First-principles data

[r²SCAN on r²SCAN+rVV10 geometries] α-cristobalite SiO2(101) with 4.9 single silanols per nm², O atom (in C2H3Cl2HfO2; bonded to C and Hf; one of 2 alike) of the adsorbed product of the step O-HfCl3* + AcOH → O-HfCl2(OAc)* + HCl (earlier: HfCl4 binds at O-H and loses Cl as HCl), coverage 0.61 per nm² (remark: the product may have lower forms): Bader charge on O in the ground state = -1.23 e, Bader charge of O with the core hole (hole charge included) = -0.70 e, number of electrons gained by the adsorbate on core-hole formation from Bader analysis, which overestimates the charge transfer = 0.14, full span of initial-state O 1s XPS shifts within the set of like atoms (highest − lowest) = 0.24 eV